{"compound": "a free-standing (101) film of 6 cation layers cut from tetragonal (P42/nmc) Hf0.5Zr0.5O2", "system": "indexed on a 3.6 × 3.6 × 5.2 Å cell, Hf and Zr in alternate planes, 1×2 cell, bare, doped with 2 La for Hf and 1 O vacancy per 90 Å² cell, dopants in the outermost cation layer at the face with the lower vacuum level before doping", "method": "r2SCAN+rVV10", "remark": "this method missed its lab check; the doped film is only metastable with the dopants in the middle", "segregation energy, E(La at site) − E(La at slab centre) [eV per La]": -1.700}